Computed values

According to r2SCAN, a (001)-oriented surface of AuCsTeSe2 in C2/c (7.3-Å-thick slab) has a calculated bandgap of 1.60 eV.
According to HSE06, a (11-20) surface slab of Sc2SiS (~7 Å thick ({110} of the parent cubic lattice), outermost Sc replaced by Y) has a calculated bandgap of 0.00 eV.
At the HSE06 level, TiBaP2 in P4/nmm shows a calculated bandgap of 0.00 eV.
According to PBEsol, a (100)-oriented surface of GaIr2TiLa in I-4m2 (8.1-Å-thick slab) has a calculated bandgap of 0.00 eV.
According to r2SCAN, a (010)-oriented surface of Ni3PtSi4 in P21/m (8.5-Å-thick slab) has a γ_surf of 1.83 J m-2.
At the vdW-DF2 level, a Hg-for-Al substitution in AlCuRh2 in P4/mmm (1/8 substitution) (remark: doubtful: it includes the strain energy of another functional's geometry) shows a substitution energy E_sub of 2.57 eV.
According to LDA, a (100)-oriented surface of Rh2CaGe2 in P4/nmm (4.2-Å-thick slab) (remark: doubtful: it includes the strain energy of another functional's geometry) has a γ_surf of 1.40 J m-2.
According to revTPSS, Sr2H3B5O11 in C2 has a calculated largest E_g near the Fermi energy of 5.796 eV and a calculated gap between the highest occupied and lowest unoccupied levels of 5.796 eV.